DFT results

formula & space group & system & functional & remark & result \\
\hline
4H-SiC & P63mc & Ti on Si's site next to interstitial C, 4H polytype, charge -1, spin 1/2, on the quasi-cubic site of Si, about Cs symmetry, nucleus: C with 4 Si at 1.83 to 1.90 Å, 2.61 Å from the atom with the most spin, mean of 2 alike & r2SCAN on HSE06 geometries & in a test radical the isotropic part was over 25% off the all-electron value & A$_{iso}$(¹³C) 25.1 MHz; anisotropic ¹³C HFC A$_{aniso}$ (A∥ = A$_{iso}$ + 2A_aniso) 2.35 MHz \\
cubic diamond (C) & - & pair made of Be on a lattice site and Mg on a lattice site, charge -1, spin 1/2, about Cs symmetry, nucleus: C with 3 C at 1.49 to 1.50 Å and 1 Mg at 2.01 Å, with the most spin & HSE06 & - & A$_{iso}$(¹³C) 126 MHz; anisotropic ¹³C HFC A$_{aniso}$ (A∥ = A$_{iso}$ + 2A_aniso) 56.0 MHz; Voronoi spin population of the atom 0.479 electrons; net s-electron spin within the atom's projector augmented-wave sphere 0.027 electrons; atomic p spin population ρ$_{p}$ (PAW sphere) 0.305 electrons \\